When one impact of a neutral 25 eV Ar atom on α-cristobalite SiO2(101) with 4.9 Si-H per nm² (incident along the normal, aimed at a point 0.1 Å from the highest Si atom, on a line that passes 0.68 Å from H 1.3 Å above the top and 0.10 Å from Si at the top, slab at 0 K) is calculated with r2SCAN molecular dynamics (remark: not checked against measurements; the total energy wasn't well conserved; one trajectory, not a mean), the kinetic energy of the reflected Ar is 1.22 eV and the share of its energy that the reflected Ar keeps is 4.9 %. We ran r2SCAN molecular dynamics on one impact of a neutral 50 eV Ar atom on Mo(110), with half a layer of O in threefold hollows (2×1) (incident at 75° from the normal, on a line that passes 1.77 Å from O 1.1 Å above the top and 0.94 Å from O 1.1 Å above the top, slab at 0 K) (remark: not checked against measurements; one trajectory, not a mean) and found that its kinetic energy of the reflected Ar is 43.69 eV, its share of its energy that the reflected Ar keeps is 87.4 %, its exit angle of the reflected Ar (from the normal) is 77 degrees and its scattering angle of the reflected Ar (from its incident direction) is 28 degrees. When one impact of a neutral 25 eV Ar atom on initially bare TiN(100), after adding 8.4 O per nm² (incident along the normal, aimed at a point 0.1 Å from the highest Ti atom, on a line that passes 0.10 Å from Ti at the top and 1.90 Å from O 0.2 Å above the top, slab at 0 K) is calculated with r2SCAN molecular dynamics (remark: not checked against measurements; one trajectory, not a mean), the kinetic energy of the reflected Ar is 2.61 eV, the share of its energy that the reflected Ar keeps is 10.5 %, the exit angle of the reflected Ar (from the normal) is 17 degrees and the scattering angle of the reflected Ar (from its incident direction) is 163 degrees. We ran RPBE molecular dynamics on one impact of a neutral 75 eV Ar atom on F-modified Si(100) (13.5 F nm⁻² added to the bare p(2×2) buckled-dimer reconstruction) (perpendicular incidence, target point 0.1 Å from the highest Si, line 1.30 Å from F lying 0.8 Å above the top and 1.50 Å from F lying 0.6 Å above the top, substrate at 0 K) (remark: not checked against measurements; one trajectory, not a mean) and found that its kinetic energy of the reflected Ar is 1.50 eV and its share of its energy that the reflected Ar keeps is 2.0 %.